DFT results

Cd3 Se1 Te3 Zn1 (Pmm2), Ga replacing Cd (next to 1 Se and 3 Te), substituted fraction x = 1/12 / hybrid DFT (HSE06) (remark: doubtful: the moment doesn't fit the electron count, so bands are partly filled on this k-mesh) / calculated widest gap near the Fermi level: 1.076 eV / calculated gap between filled and empty levels: 0.000 eV / net spin moment of the cell: 0.750 μB / largest spin moment on one atom: 0.176 μB